crystal, symmetry, system, functional, remark, result
SrMg₂Rh₂(100) surface, P4/mbm, 7.8 Å film, DFT-r2SCAN, -, mean distance to the nearest neighbour 2.618 Å; distance between the film's outermost nuclei 5.958 Å; shortest distance between two atoms 2.565 Å
TiTa2NbC4, I-4m2, "(100) surface, 6.6 Å film", DFT-r2SCAN, -, mean distance to the nearest neighbour 2.143 Å; distance between the film's outermost nuclei 4.572 Å; shortest distance between two atoms 2.065 Å
CoSi(100) surface, Pnma, 7.9 Å film, DFT-r2SCAN, -, mean distance to the nearest neighbour 2.299 Å; distance between the film's outermost nuclei 7.263 Å; shortest distance between two atoms 2.270 Å
LaAlGe, -, "(110) surface slab, about 8 Å thick, with Zn for the outermost Al", DFT-PBEsol, -, mean distance to the nearest neighbour 2.667 Å; height between the outermost atoms 6.045 Å; distance from a replaced site to the nearest atom of the rest of the film 2.485 Å
Ni4ZnO5, C2/m, "(100) surface, 8.5 Å film", DFT-PBEsol, not the ground state, mean distance to the nearest neighbour 1.886 Å; distance between the film's outermost nuclei 8.281 Å; shortest distance between two atoms 1.800 Å
HfZr2Rh3, Immm, "(001) surface, 14.9 Å film", DFT-r2SCAN, -, mean distance to the nearest neighbour 2.711 Å; distance between the film's outermost nuclei 12.54 Å; shortest distance between two atoms 2.680 Å
Co₂P₂O₇(110) surface, C2/m, 10.0 Å film, DFT-HSE06, -, mean distance to the nearest neighbour 1.619 Å; distance between the film's outermost nuclei 9.083 Å; shortest distance between two atoms 1.511 Å
Ti₂TaMn₃(110) surface, P4/mmm, 6.3 Å film, DFT-r2SCAN, doubtful, mean distance to the nearest neighbour 2.584 Å; distance between the film's outermost nuclei 4.581 Å; shortest distance between two atoms 2.568 Å
SrCo2N2, I4/mcm, "(101) surface, 12.1 Å film", DFT-r2SCAN, -, mean distance to the nearest neighbour 1.953 Å; distance between the film's outermost nuclei 10.51 Å; shortest distance between two atoms 1.671 Å
AuInSb(110) surface, F4̄3m, 11.8 Å film, DFT-r2SCAN, -, mean distance to the nearest neighbour 2.839 Å; distance between the film's outermost nuclei 9.885 Å; shortest distance between two atoms 2.741 Å
YZr₅Zn₆(001) surface, Immm, 21.2 Å film, DFT-r2SCAN, -, mean distance to the nearest neighbour 2.864 Å; distance between the film's outermost nuclei 19.10 Å; shortest distance between two atoms 2.821 Å
Ti₃TaIn₂(101̄0) surface, P3̄m1, 12.1 Å film, DFT-r2SCAN, -, mean distance to the nearest neighbour 2.787 Å; distance between the film's outermost nuclei 10.78 Å; shortest distance between two atoms 2.721 Å
Pt7SnSb2, I4/mmm, "(100) surface, 7.9 Å film", DFT-r2SCAN, -, mean distance to the nearest neighbour 2.640 Å; distance between the film's outermost nuclei 6.881 Å; shortest distance between two atoms 2.575 Å
InGa₂Sn(101) surface, P4/nmm, 8.2 Å film, DFT-PBEsol, -, mean distance to the nearest neighbour 2.829 Å; distance between the film's outermost nuclei 6.913 Å; shortest distance between two atoms 2.721 Å
Sc₄HfRu(110) surface, P4/mmm, 4.5 Å film, DFT-r2SCAN, -, mean distance to the nearest neighbour 2.757 Å; distance between the film's outermost nuclei 2.235 Å; shortest distance between two atoms 2.570 Å
TeAsCl, P6₃mc, "2D sheet, 5 layers", r2SCAN+D3(BJ), -, mean distance to the nearest neighbour 2.753 Å; height between the outermost atoms 28.14 Å; mean spacing of the layers 6.244 Å
EuIr₂Si₂(100) surface, I4/mmm, 6.1 Å film, DFT-PBEsol, -, mean distance to the nearest neighbour 2.509 Å; distance between the film's outermost nuclei 4.334 Å; shortest distance between two atoms 2.332 Å
Ti₅ZnSb₂(101) surface, I4/mcm, 11.4 Å film, DFT-r2SCAN, -, mean distance to the nearest neighbour 2.690 Å; distance between the film's outermost nuclei 10.22 Å; shortest distance between two atoms 2.533 Å
MnAuO₃(100) surface, P2₁/m, 8.9 Å film, DFT-r2SCAN, not the ground state, mean distance to the nearest neighbour 1.912 Å; distance between the film's outermost nuclei 6.854 Å; shortest distance between two atoms 1.767 Å
GaAl₃PSb₃(112̄0) surface, R3m, 10.6 Å film, DFT-r2SCAN, -, mean distance to the nearest neighbour 2.538 Å; distance between the film's outermost nuclei 9.320 Å; shortest distance between two atoms 2.312 Å
PbSnSSe(010) surface, Cm, 18.8 Å film, DFT-HSE06, -, mean distance to the nearest neighbour 2.707 Å; distance between the film's outermost nuclei 17.00 Å; shortest distance between two atoms 2.540 Å
YCuP(110) surface, I4₁md, 6.9 Å film, DFT-r2SCAN, -, mean distance to the nearest neighbour 2.456 Å; distance between the film's outermost nuclei 5.612 Å; shortest distance between two atoms 2.243 Å
Sr3AgIn, Cmcm, "(001) surface, 11.3 Å film", DFT-r2SCAN, -, mean distance to the nearest neighbour 3.291 Å; distance between the film's outermost nuclei 8.649 Å; shortest distance between two atoms 3.136 Å
Al6PAs5, C2, "(100) surface, 6.0 Å film", DFT-HSE06, -, mean distance to the nearest neighbour 2.410 Å; distance between the film's outermost nuclei 4.416 Å; shortest distance between two atoms 2.373 Å
LaRhSb₂, -, "(100) surface slab, about 13 Å thick (on the ordered crystal's own axes), with Sm for the outermost La", DFT-PBEsol, -, mean distance to the nearest neighbour 2.800 Å; height between the outermost atoms 11.27 Å; distance from a replaced site to the nearest atom of the rest of the film 3.138 Å
SrMg₂P₂O₈(101̄1) surface, P3̄, 11.8 Å film, DFT-HSE06, -, mean distance to the nearest neighbour 1.665 Å; distance between the film's outermost nuclei 10.51 Å; shortest distance between two atoms 1.509 Å
Sc₆BiSe₃(010) surface, P2₁/m, 7.7 Å film, DFT-r2SCAN, -, mean distance to the nearest neighbour 2.728 Å; distance between the film's outermost nuclei 6.627 Å; shortest distance between two atoms 2.590 Å
Co₃PdNi(001) surface, Cmcm, 8.1 Å film, DFT-r2SCAN, -, mean distance to the nearest neighbour 2.407 Å; distance between the film's outermost nuclei 6.606 Å; shortest distance between two atoms 2.357 Å
ordered AgTe₀.₅S₀.₅(110) surface, Cmc2₁, 4.1 Å film, DFT-PBEsol, -, mean distance to the nearest neighbour 2.413 Å; distance between the film's outermost nuclei 3.191 Å; shortest distance between two atoms 2.364 Å
Pt₂PdNi₄(112̄0) surface, R3m, 4.0 Å film, DFT-r2SCAN, -, mean distance to the nearest neighbour 2.450 Å; distance between the film's outermost nuclei 2.699 Å; shortest distance between two atoms 2.244 Å
Hf₂RuZn(110) surface, P4/mmm, 13.6 Å film, DFT-r2SCAN, -, mean distance to the nearest neighbour 2.756 Å; distance between the film's outermost nuclei 11.53 Å; shortest distance between two atoms 2.640 Å
Ca8Mg2Rh, C2/m, "(001) surface, 6.7 Å film", DFT-r2SCAN, -, mean distance to the nearest neighbour 3.075 Å; distance between the film's outermost nuclei 4.991 Å; shortest distance between two atoms 2.781 Å